amorphous HfO2 with 6.7 OH per nm² plus the O-MoOF3* groups left by O-H* + MoOF4 → O-MoOF3* + HF, H2 adsorbed, at a gas pressure of 10 Pa, in a 1.19 nm² simulation cell by transition-state theory on optB88-vdW//r2SCAN+rVV10 (remark: not checked against measurements; one patch of a glass that a learned potential made; the precursor's own reaction is doubtful) => log10 of the equilibrium fractional coverage by the intact molecule, ignoring reactions (250 °C) -7.7